rev-vdW-DF2 gives AlH2Br* dissociation to AlH2* + Br* at the (110) surface of tungsten a length of the breaking Al-Br bond in the transition state of 2.99 angstrom, an imaginary frequency of the transition state (magnitude, rigid slab) of 100 cm^-1, a net adsorbate charge at the transition state from Bader analysis of -0.42 e and a zero-point energy correction to the forward activation energy of -0.06 eV.